When a two-atom system of uncharged B and Bi in free space (lowest electronic state found, spin-unrestricted) is calculated with scalar-relativistic r2SCAN, the net number of unpaired electrons at 0.6 Å is 0.00, the net number of unpaired electrons at 0.7 Å is 0.00, the net number of unpaired electrons at 0.8 Å is 0.00, the net number of unpaired electrons at 0.9 Å is 0.00, the net number of unpaired electrons at 1 Å is 0.00 and the net number of unpaired electrons at 1.1 Å is 0.00.

We ran scalar-relativistic r2SCAN on an isolated pair of neutral Ti and Ta atoms (lowest electronic state found, spin-unrestricted) and found that its net number of unpaired electrons at 0.3 Å is 1, its net number of unpaired electrons at 0.35 Å is 1, its net number of unpaired electrons at 0.4 Å is 1, its net number of unpaired electrons at 0.45 Å is 1, its net number of unpaired electrons at 0.5 Å is 1 and its net number of unpaired electrons at 0.6 Å is 1.

We ran scalar-relativistic r2SCAN on a two-atom system of uncharged He and Sc in free space (lowest electronic state found, spin-unrestricted) (remark: spin-contaminated, so the true ground state's may differ) and found that its net number of unpaired electrons at 3.25 Å is 1 and its net number of unpaired electrons at 3.5 Å is 1.

When a two-atom system of uncharged Ca and Te in free space (lowest electronic state found, spin-unrestricted) is calculated with scalar-relativistic MP2 (remark: unlike r2SCAN's), the net number of unpaired electrons at 0.35 Å is 0.00, the net number of unpaired electrons at 1.3 Å is 0.00 and the net number of unpaired electrons at 1.4 Å is 0.00.

When a two-atom system of uncharged Ni and Sn in free space (lowest electronic state found, spin-unrestricted) is calculated with scalar-relativistic Hartree-Fock (remark: unlike r2SCAN's), the net number of unpaired electrons at 1.5 Å is 4, the net number of unpaired electrons at 1.6 Å is 4 and the net number of unpaired electrons at 1.8 Å is 4.

When a two-atom system of uncharged Be and Hf in free space (lowest electronic state found, spin-unrestricted) is calculated with scalar-relativistic r2SCAN, the net number of unpaired electrons at 0.45 Å is 0.00, the net number of unpaired electrons at 0.5 Å is 0.00, the net number of unpaired electrons at 0.6 Å is 0.00, the net number of unpaired electrons at 0.7 Å is 0.00, the net number of unpaired electrons at 0.8 Å is 0.00 and the net number of unpaired electrons at 0.9 Å is 0.00.

We ran scalar-relativistic MP2 on a two-atom system of uncharged Be and Ca in free space (lowest electronic state found, spin-unrestricted) (remark: less sure, as one determinant describes the pair poorly; unlike r2SCAN's) and found that its net number of unpaired electrons at 2.6 Å is 0.00.

When an isolated pair of neutral Pd and Hf atoms (lowest electronic state found, spin-unrestricted) is calculated with scalar-relativistic Hartree-Fock (remark: unlike r2SCAN's), the net number of unpaired electrons at 0.8 Å is 4, the net number of unpaired electrons at 1 Å is 4, the net number of unpaired electrons at 1.1 Å is 4, the net number of unpaired electrons at 1.8 Å is 0.00, the net number of unpaired electrons at 2 Å is 0.00 and the net number of unpaired electrons at 2.2 Å is 0.00.

When a two-atom system of uncharged Co and Os in free space (lowest electronic state found, spin-unrestricted) is calculated with scalar-relativistic ωB97M-V (remark: unlike r2SCAN's), the net number of unpaired electrons at 1 Å is 1, the net number of unpaired electrons at 1.5 Å is 1 and the net number of unpaired electrons at 1.6 Å is 3.

We ran scalar-relativistic MP2 on a neutral Ti atom interacting with a second neutral Ti atom in vacuum (lowest electronic state found, spin-unrestricted) (remark: unlike r2SCAN's) and found that its net number of unpaired electrons at 0.9 Å is 0.00, its net number of unpaired electrons at 1 Å is 2, its net number of unpaired electrons at 1.1 Å is 2, its net number of unpaired electrons at 1.2 Å is 2, its net number of unpaired electrons at 1.3 Å is 2 and its net number of unpaired electrons at 1.6 Å is 0.00.

We ran scalar-relativistic CCSD(T) on a two-atom system of uncharged Ag and Cd in free space (lowest electronic state found, spin-unrestricted) (remark: unlike r2SCAN's) and found that its net number of unpaired electrons at 0.9 Å is 1.

We ran scalar-relativistic LDA on a two-atom system of uncharged Cr and Xe in free space (lowest electronic state found, spin-unrestricted) (remark: unlike r2SCAN's) and found that its net number of unpaired electrons at 2 Å is 4.

We ran scalar-relativistic r2SCAN on a two-atom system of uncharged Be and Cu in free space (lowest electronic state found, spin-unrestricted) and found that its net number of unpaired electrons at 0.1 Å is 3, its net number of unpaired electrons at 0.125 Å is 3, its net number of unpaired electrons at 0.15 Å is 3, its net number of unpaired electrons at 0.2 Å is 3, its net number of unpaired electrons at 0.25 Å is 3 and its net number of unpaired electrons at 0.3 Å is 3.

We ran scalar-relativistic MP2 on a two-atom system of uncharged Fe and Br in free space (lowest electronic state found, spin-unrestricted) (remark: less sure, as one determinant describes the pair poorly; unlike r2SCAN's) and found that its net number of unpaired electrons at 2 Å is 5.

We ran scalar-relativistic r2SCAN on a two-atom system of uncharged As and Pd in free space (lowest electronic state found, spin-unrestricted) and found that its net number of unpaired electrons at 1.4 Å is 3, its net number of unpaired electrons at 1.5 Å is 3, its net number of unpaired electrons at 1.6 Å is 1, its net number of unpaired electrons at 1.8 Å is 1, its net number of unpaired electrons at 2 Å is 3 and its net number of unpaired electrons at 2.2 Å is 3.

We ran scalar-relativistic ωB97M-V on a two-atom system of uncharged Sn and Au in free space (lowest electronic state found, spin-unrestricted) (remark: unlike r2SCAN's) and found that its net number of unpaired electrons at 0.6 Å is 3 and its net number of unpaired electrons at 1.2 Å is 1.